Calculated properties

According to HSE12s, Sc$_2$CrAuC (P4/mmm) (at a pressure of 4 GPa) has a lowest q = 0 optical phonon frequency ν$_{opt}$ (minus sign if imaginary) of 86.98 cm^-1.